The reaction [C5H13O2Si]* + Mo(cht)(CO)3 → [C5H13O2Si]Mo(cht)(CO)2* + CO (Mo(cht)(CO)3 = tricarbonyl(cycloheptatriene)molybdenum) at a full inhibitor layer of trimethoxy(propyl)silane (bound by Si(nPr)(OMe)3 + H* → SiC5H13O2* + CH4O; 2.8 per nm²) on amorphous SiO₂ with 4.1 OH/nm² (lateral cell area: 1.45 nm²) was studied in HSE06-D3(BJ)//r2SCAN+rVV10 (remark: not checked against measurements; one patch of a glass that a learned potential made; the slab has a lower form), where its reaction energy before product desorption, relative to the separated reactants equals 1.16 eV and its reaction energy including product desorption, relative to the separated reactants equals 1.29 eV.